DFT results

Formula, Symmetry, Method, Enthalpy of formation [eV/atom]
Cs2KTe3, Cmcm, r2SCAN+rVV10, -1.0
Pt7SnSi2, I4/mmm, DFT-r2SCAN, -0.6